Simulation summary

* HfZrO4 (Pc, no. 7), defect pair of a missing oxygen atom and an yttrium atom occupying a hafnium lattice site, an ordered alloy: r2SCAN meta-GGA metastable (−1/−2) CTL above the VBM 4.51 eV, metastable (−2/−3) CTL above the VBM 4.43 eV
* InGaZnO4 (P2/m, no. 10), missing gallium atom, an ordered alloy: r2SCAN meta-GGA (remark: the host may rearrange around v_Ga(0); v_Ga can rearrange into a lower defect) metastable (0/−1) CTL above the VBM 0.33 eV
* periclase (MgO), nitrogen atom occupying an oxygen lattice site: HSE06 hybrid DFT metastable (+3/+2) CTL above the VBM 0.45 eV, metastable (+3/+2) CTL below the CBM 6.09 eV, metastable (+2/+1) CTL above the VBM 0.12 eV, metastable (+2/+1) CTL below the CBM 6.42 eV
* beta-Ga2O3 (C2/m, no. 12), defect pair of a native oxygen interstitial and a tin atom occupying a gallium lattice site: HSE06 hybrid DFT (remark: Sn_Ga–O_i(+1) is lower with its parts further apart) metastable (+1/0) CTL above the VBM 2.82 eV, metastable (+1/0) CTL below the CBM 1.37 eV
* baddeleyite (ZrO2), defect pair of a strontium atom occupying a zirconium lattice site and a germanium atom occupying a zirconium lattice site: r2SCAN meta-GGA metastable (−1/−2) CTL above the VBM 0.83 eV, metastable (−2/−3) CTL above the VBM 3.87 eV, metastable (−3/−4) CTL above the VBM 3.25 eV
* CaF2 (Fm-3m, no. 225), defect pair of hydrogen in an interstitial position and a missing calcium atom: r2SCAN meta-GGA (remark: v_Ca–H_i(-3) may not be converged) metastable (−2/−3) CTL above the VBM 5.60 eV
* alpha-quartz GeO2, defect pair of a missing oxygen atom and a hafnium atom occupying a germanium lattice site: HSE06 hybrid DFT metastable (+2/+1) CTL above the VBM 3.66 eV, metastable (+2/+1) CTL below the CBM 1.81 eV, metastable (+1/0) CTL above the VBM 2.93 eV, metastable (+1/0) CTL below the CBM 2.54 eV
* o-HfO2 (Pca21, no. 29), defect pair of a titanium atom occupying a hafnium lattice site and an aluminum atom occupying a hafnium lattice site: r2SCAN meta-GGA metastable (−4/−5) CTL above the VBM 5.06 eV